First-principles data

α-cristobalite SiO2(101) with 4.9 single silanols per nm², band of the Si-O stretch of OH bonded to Si (one mode per cell) at the reacting site after the step O-HfCl3* + MeOH → O-HfCl2(OMe)* + HCl (earlier: HfCl4 binds at O-H and loses Cl as HCl), 1.6 nm² cell
functional: PBEsol
remark: not checked against measurements; the product may have lower forms; rough, from few k-points
sum of the two in-plane components of the infrared intensity per cell: 130 km/mol

clean Si(001)-2×1, band of the antisymmetric Ge-H stretch of GeH2 bonded to two Ge (mixed with the Ge-H stretch of GeH2 bonded to Ge; one mode per cell) at the reacting site after the step Ge2H6(g) → Ge2H5* + H* (at the two atoms of one dimer (bare Ge and bare Ge)), 2.4 nm² cell
functional: r2SCAN+rVV10
remark: not checked against measurements; the product may have lower forms
out-of-plane IR intensity per cell: 0.5 km/mol